Pt2Au (space group P-3m1) by r²SCAN+SOC → density of states within about 0.2 eV of the Fermi level 1.021 states/eV per atom, mean Fermi velocity 4.144 10⁵ m/s
Ti2WSi2(101) slab (space group P4/mbm), 10.6 Å film by DFT-LDA → density of states within about 0.2 eV of the Fermi level 0.580 states/eV per atom
V2GaC(10-10) slab (space group P63/mmc), 12.6 Å film by DFT (PBEsol) → density of states within about 0.2 eV of the Fermi level 0.735 states/eV per atom
Co4Zn (space group I4/m), (110) surface, 11.8 Å film by hybrid DFT (HSE06) (remark: doubtful: the cells may be in different spin or electronic states, so their differences needn't come from the stated change) → density of states within about 0.2 eV of the Fermi level 0.204 states/eV per atom, spin polarisation near the Fermi level 1.01 %, largest spin moment on one atom 2.147 μB